Computed values

With HSE06 at r2SCAN's lattice, we obtain for the H–F complex (Hᵢ–F_O) in alpha-alumina (charge state -2, C1 symmetry) a length of the shortest H–Al bond at the defect center in a supercell of 80 lattice sites with single-k-point sampling of 1.540 angstrom and a length of the shortest F–Al bond at the defect center in a supercell of 80 lattice sites with single-k-point sampling of 1.704 angstrom.
Calculations on Sb on P's site in zinc-blende InP [F-43m] (neutral, 1e20 defects/cm³) with r2SCAN + T-matrix and Boltzmann transport (remark: this method missed its lab check) yield an average phonon-defect scattering rate at 0.5 THz due to force-constant changes only of 0.0055 ns⁻¹, an average phonon-defect scattering rate at 1 THz due to force-constant changes only of 0.18 ns⁻¹, an average phonon-defect scattering rate at 1.5 THz due to force-constant changes only of 4.3 ns⁻¹, an average phonon-defect scattering rate at 2 THz due to force-constant changes only of 30 ns⁻¹ and an average phonon-defect scattering rate at 3 THz due to force-constant changes only of 16 ns⁻¹.
With r2SCAN with semicore states, we obtain for an O atom (bonded to 3 In and 1 Zn at 2.04 to 2.33 Å) in amorphous In-Zn oxide (In:Zn = 1:2) (defect-free, quenched sample 2) (remark: such values missed their lab check; a learned potential made the glass) an electric quadrupole coupling constant C_Q of the O-17 nucleus of -0.89 MHz.
With RPBE on r2SCAN+rVV10 geometries, we obtain for one Ir atom on free-standing pristine monolayer 1T-ZrS2 (remark: the same calculation in r2SCAN+rVV10 missed its lab check) an E_b at the lowest-energy site, relative to the free atom (positive = bound) of 4.57 eV.
Calculations on the gas-phase reaction Zn(NMe2)2 + NH3 → Zn(NH2)(NMe2) + HNMe2 with transition-state theory on PBE0-D3(BJ) (remark: not checked against measurements; the barrier from the reactants' complex may be much higher) yield a log10 of the effective first-order rate constant in s⁻¹ for 100 Pa of coreactant at 200 °C of 3.0, a log10 of the effective first-order rate constant in s⁻¹ for 100 Pa of coreactant at 300 °C of 3.0 and a log10 of the effective first-order rate constant in s⁻¹ for 100 Pa of coreactant at 400 °C of 3.0.
Calculations on an In atom (with a share of the trapped electrons; neighbours O at 2.04, 2.10 and 2.10 Å; nearest metal Zn at 2.79 Å; 1.73 Å from the defect) at an O vacancy (charge 0; the missing O was bonded to 2 In and 1 Ga; nearest metals In at 1.7 Å, Ga at 1.7 Å, In at 1.8 Å, Zn at 3.4 Å and In at 3.8 Å) in amorphous InGaZnO4 of low density (4.75 g/cm³) with r2SCAN ΔSCF (remark: not checked against measurements; a learned potential made the glass) yield an E_B(In 3d) − ⟨E_B(In 3d, defect-free film)⟩ of -0.18 eV.
Calculations on an In atom (bonded to 4 O at 2.06 to 2.16 Å; 0.9 Å into the amorphous HfO2 from the interface) in a stack of amorphous HfO₂ film on amorphous In₂O₃ with PBEsol ΔSCF on HSE06 geometries (remark: atoms' shifts narrowly missed their lab check; one small model of the interface; includes this model's interface dipole) yield an indium 3d binding energy minus its average over the interior of the amorphous In₂O₃ layer of 0.29 eV, an initial-state In 3d core-level shift with respect to the average line position inside the a-In₂O₃ of 0.28 eV and an In 3d binding-energy shift due to final-state effects (reference: average line inside the amorphous In₂O₃ film) of 0.01 eV.
Calculations on Ga₁₂NiLu₄ [Im3̄m, cubic] (structure optimized with r2SCAN) with r2SCAN + Boltzmann transport with a constant mean free path (remark: not checked against measurements) yield a transverse orbital magnetoresistance Δρ/ρ at Bλ = 100 T nm (averaged over three axes) of 11 %, a transverse orbital magnetoresistance Δρ/ρ at Bλ = 1000 T nm (averaged over three axes) of 280 %, a longitudinal orbital magnetoresistance Δρ/ρ at Bℓ = 100 T nm, averaged over three axes of 6.9 % and a longitudinal orbital magnetoresistance Δρ/ρ at Bℓ = 1000 T nm, averaged over three axes of 48 %.